Compound & System & Method & Remark & Result \\
\hline
a-Al$_{3}$O$_{3}$N & reaction Al-O + NH3 → Al-NH2 + H-O of one molecule with one Al-O bond, at one 1.98 Å bond picked as typical, with the attacked Al bonded to 3 O and 2 N, and the leaving O to 3 Al at angles of 88° and 123° to the bond & r2SCAN+rVV10 & a learned potential made the glass; other bonds change too & change in zero-point energy on forming the prereaction complex from the gas-phase molecule and the empty glass 0.14 eV; ΔE$_{ZPE}$ at the TS (vs. free gas + empty glass) 0.04 eV; zero-point energy correction to the reaction energy (relative to the free gas and the empty glass) 0.17 eV \\
amorphous silicon nitride with excess silicon and 13 at.% incorporated H (SiN:H, simulated as Si$_{52}$N$_{56}$H$_{16}$) & reaction Si-H + H2 → Si-H + H2 of one molecule with one Si-H bond, at one 1.48 Å bond picked as typical, with the attacked Si bonded to 1 H and 3 N, and the leaving H to 1 Si & r2SCAN+rVV10 & the glass is a bond-switching model & change in zero-point energy on forming the prereaction complex from the gas-phase molecule and the empty glass 0.09 eV \\
a-HfAl$_{2}$O$_{5}$ & reaction Hf-O + H2 → Hf-H + H-O of one molecule with one Hf-O bond, at one 2.11 Å bond picked as typical, with the attacked Hf bonded to 7 O, and the leaving O to 2 Al and 1 Hf at angles of 100° and 101° to the bond & r2SCAN+rVV10 & a learned potential made the glass; other bonds change too & change in zero-point energy on forming the prereaction complex from the gas-phase molecule and the empty glass 0.20 eV \\
porous methylated silica glass (SiCOH) containing two CH3 groups per three Si (modeled by Si$_{27}$C$_{18}$O$_{45}$H$_{54}$) & reaction Si-O + H2S → Si-SH + H-O of one molecule with one Si-O bond, at one 1.63 Å bond picked as typical, with the attacked Si bonded to 3 O and 1 C, and the leaving O to 2 Si at an angle of 143° to the bond & r2SCAN+rVV10 & the glass is a bond-switching model & change in zero-point energy on forming the prereaction complex from the gas-phase molecule and the empty glass 0.04 eV; zero-point energy correction to the reaction energy (relative to the free gas and the empty glass) 0.13 eV \\
amorphous GeS2 & reaction Ge-S + H2S → Ge-SH + H-S of one molecule with one Ge-S bond, at one 2.22 Å bond picked as typical, with the attacked Ge bonded to 4 S, and the leaving S to 2 Ge at an angle of 106° to the bond & r2SCAN+rVV10 & a learned potential made the glass & change in zero-point energy on forming the prereaction complex from the gas-phase molecule and the empty glass 0.07 eV; ΔE$_{ZPE}$ at the TS (vs. free gas + empty glass) -0.03 eV; zero-point energy correction to the reaction energy (relative to the free gas and the empty glass) 0.07 eV \\
amorphous Si4O5N2 & reaction Si-N + HCl → Si-Cl + H-N of one molecule with one Si-N bond, at one 1.73 Å bond picked as typical, with the attacked Si bonded to 2 O and 2 N, and the leaving N to 3 Si at angles of 123° and 125° to the bond & r2SCAN+rVV10 & a learned potential made the glass & change in zero-point energy on forming the prereaction complex from the gas-phase molecule and the empty glass 0.07 eV \\
a-BN (sp²) & reaction B-N + H2S → B-SH + H-N of one molecule with one B-N bond, at one 1.41 Å bond picked for a low transition state, with the attacked B bonded to 3 N, and the leaving N to 3 B at angles of 112° and 123° to the bond & r2SCAN+rVV10 & the glass is a bond-switching model & change in zero-point energy on forming the prereaction complex from the gas-phase molecule and the empty glass 0.07 eV \\
amorphous TiO2 & reaction Ti-O + CH3OH → Ti-OCH3 + H-O of one molecule with one Ti-O bond, at one 1.93 Å bond picked for a low product, with the attacked Ti bonded to 5 O, and the leaving O to 2 Ti at an angle of 155° to the bond & r2SCAN+rVV10 & a learned potential made the glass; other bonds change too; includes a lasting rearrangement of the glass & change in zero-point energy on forming the prereaction complex from the gas-phase molecule and the empty glass 0.12 eV \\
amorphous SiBCN with 8% H (modelled as Si28B24N54C8H10) & reaction B-C + CH3OH → B-OCH3 + H-C of one molecule with one B-C bond, at one 1.6 Å bond picked as typical, with the attacked B bonded to 2 N and 1 C, and the leaving C to 2 B and 2 Si at angles of 92°, 118° and 121° to the bond & r2SCAN+rVV10 & the glass is a bond-switching model; other bonds change too; this glass's gap and easiest reactions may be those of defects & change in zero-point energy on forming the prereaction complex from the gas-phase molecule and the empty glass 0.09 eV \\
Si$_{32}$P$_{4}$O$_{74}$ model of phosphosilicate glass with one phosphorus atom per eight silicon atoms & reaction P-O + CH3OH → P-OCH3 + H-O of one molecule with one P-O bond, at one 1.58 Å bond picked for a low transition state, with the attacked P bonded to 4 O, and the leaving O to 1 P and 1 Si at an angle of 137° to the bond & r2SCAN+rVV10 & the glass is a bond-switching model & change in zero-point energy on forming the prereaction complex from the gas-phase molecule and the empty glass 0.04 eV; zero-point energy correction to the reaction energy (relative to the free gas and the empty glass) 0.11 eV \\
amorphous Si2N2O & reaction Si-N + HCl → Si-Cl + H-N of one molecule with one Si-N bond, at one 1.76 Å bond picked as typical, with the attacked Si bonded to 1 O and 3 N, and the leaving N to 3 Si at angles of 134° and 139° to the bond & r2SCAN+rVV10 & a learned potential made the glass & change in zero-point energy on forming the prereaction complex from the gas-phase molecule and the empty glass 0.07 eV; ΔE$_{ZPE}$ at the TS (vs. free gas + empty glass) 0.00 eV; zero-point energy correction to the reaction energy (relative to the free gas and the empty glass) 0.18 eV \\
a-GeSe & reaction Ge-Se + CH3OH → Ge-OCH3 + H-Se of one molecule with one Ge-Se bond, at one 2.36 Å bond picked for a low transition state, with the attacked Ge bonded to 4 Se, and the leaving Se to 2 Ge at an angle of 97° to the bond & r2SCAN+rVV10 & a learned potential made the glass & change in zero-point energy on forming the prereaction complex from the gas-phase molecule and the empty glass 0.04 eV; zero-point energy correction to the reaction energy (relative to the free gas and the empty glass) -0.06 eV \\